Simulation summary

Calculations on the reactant adduct in the vapor-phase protolysis step NiClI + HI → NiI2 + HCl (triplet state) with ωB97M-V//ωB97X-D3(BJ) (remark: not checked against measurements) yield an enthalpy at 298 K with respect to the infinitely separated reactants of -40.2 kJ mol⁻¹. Calculations on the pre-reaction complex of the gas-phase ligand exchange RhHCl2 + SiH4 → RhH2Cl + SiH3Cl (triplet state) with r2SCAN-D4//ωB97X-D3(BJ) (remark: not checked against measurements) yield an enthalpy at 298 K with respect to the infinitely separated reactants of -40.3 kJ mol⁻¹. With r2SCAN-D4//ωB97X-D3(BJ), we obtain for an intermediate in the gas-phase formation of WH2(O)2 and BH2Cl from WH(O)2Cl and BH3 via ligand exchange (singlet, whose only reacting bonds are the old W-Cl and the new W-H, off the path) (remark: not checked against measurements) an enthalpy at 298 K with respect to the infinitely separated reactants of -138.5 kJ mol⁻¹. With PW6B95-D3(BJ)//ωB97X-D3(BJ), we obtain for an intermediate of the gas-phase ligand exchange Co(acac)2 + SiH2I2 → Co(acac)I + SiH2IOC(CH3)(CHC(CH3)(O)) (quartet, with both the old and the new bonds; acac: acetylacetonate) (remark: not checked against measurements) an enthalpy at 298 K with respect to the infinitely separated reactants of -1.7 kJ mol⁻¹. With PW6B95-D3(BJ)//ωB97X-D3(BJ), we obtain for the product complex of the gas-phase abstraction Rh(MeCp)(chd) + O → Rh(cyclo[CH2CHCHCHCHCH])(MeCp) + OH (triplet; chd: 1,3-cyclohexadiene) (remark: not checked against measurements) an enthalpy at 298 K with respect to the infinitely separated reactants of -255.6 kJ mol⁻¹. With ωB97M-V//ωB97X-D3(BJ), we obtain for the product complex of the gas-phase protolysis YCp3 + HCOOH → Y(HCOO)Cp2 + CpH (singlet state) (remark: not checked against measurements) an enthalpy at 298 K with respect to the infinitely separated reactants of -115.3 kJ mol⁻¹. Calculations on an intermediate of the gas-phase oxidative addition TaHCp2 + SiH4 → TaH2(SiH3)Cp2 (triplet, with both the old and the new bonds) with PBE0-D3(BJ)//ωB97X-D3(BJ) (remark: not checked against measurements; strong spin-orbit coupling is left out) yield an enthalpy at 298 K with respect to the infinitely separated reactants of 57.8 kJ mol⁻¹. Calculations on the product complex for the gas-phase ligand-exchange reaction PtH(CH3)(CO)2 + AlH3 → PtH2(CO)2 + AlH2(CH3) (singlet state) with PW6B95-D3(BJ)//ωB97X-D3(BJ) (remark: not checked against measurements) yield an enthalpy at 298 K with respect to the infinitely separated reactants of -119.6 kJ mol⁻¹. With r2SCAN-D4//ωB97X-D3(BJ), we obtain for the product complex of the gas-phase ligand exchange WO2Cl2 + Al(N(CH3)2)3 → WO2(N(CH3)2)Cl + Al(N(CH3)2)2Cl (singlet state) (remark: not checked against measurements) an enthalpy at 298 K with respect to the infinitely separated reactants of -250.0 kJ mol⁻¹. With r2SCAN-D4//ωB97X-D3(BJ), we obtain for an intermediate complex in the gas-phase protolytic reaction between IrF5I and HI forming IrF4I2 and HF (S = 3/2, reacting bonds limited to Ir-F (old) and H-F (new)) (remark: not checked against measurements; strong spin-orbit coupling is left out) an enthalpy at 298 K with respect to the infinitely separated reactants of -42.9 kJ mol⁻¹. Calculations on the reactant complex for gas-phase abstraction from ZrCl4 by GeH3 to give ZrCl3 and GeH3Cl (2S+1 = 2) with PBE0-D3(BJ)//ωB97X-D3(BJ) (remark: not checked against measurements) yield an enthalpy at 298 K with respect to the infinitely separated reactants of -24.2 kJ mol⁻¹. Calculations on the product complex of the gas-phase silylation Ru(acac)2(CO)2 + SiH2Cl2 → Ru(SiHCl2)(acac)(CO)2 + Hacac (singlet; Hacac: acetylacetone (enol), acac: acetylacetonate) with ωB97M-V//ωB97X-D3(BJ) (remark: not checked against measurements) yield an enthalpy at 298 K with respect to the infinitely separated reactants of -75.0 kJ mol⁻¹. With r2SCAN-D4//ωB97X-D3(BJ), we obtain for the reactant adduct in the vapor-phase protolysis step TiBr4 + CH3SH → Ti(CH3S)Br3 + HBr (singlet state) (remark: not checked against measurements) an enthalpy at 298 K with respect to the infinitely separated reactants of -29.8 kJ mol⁻¹. Calculations on the reactant complex of the gas-phase ligand exchange Rh(C2H4)2(acac) + AlCl3 → Rh(C2H4)2Cl + Al(acac)Cl2 (singlet; acac: acetylacetonate) with ωB97M-V//ωB97X-D3(BJ) (remark: not checked against measurements) yield an enthalpy at 298 K with respect to the infinitely separated reactants of -142.6 kJ mol⁻¹. Calculations on an intermediate of the gas-phase ligand exchange Ta((CH3)3CN)(N(CH3)2)3 + SiH2Cl2 → TaH((CH3)3CN)(N(CH3)2)2 + SiHCl2N(CH3)2 (singlet, not on the pathway, new bonds present alongside those to be cleaved) with ωB97M-V//ωB97X-D3(BJ) (remark: not checked against measurements) yield an enthalpy at 298 K with respect to the infinitely separated reactants of -33.3 kJ mol⁻¹. Calculations on the reactant complex of the gas-phase ligand exchange Ru(CH3)F4 + Al(CH3)3 → Ru(CH3)2F3 + Al(CH3)2F (quartet) with PW6B95-D3(BJ)//ωB97X-D3(BJ) (remark: not checked against measurements) yield an enthalpy at 298 K with respect to the infinitely separated reactants of -116.5 kJ mol⁻¹.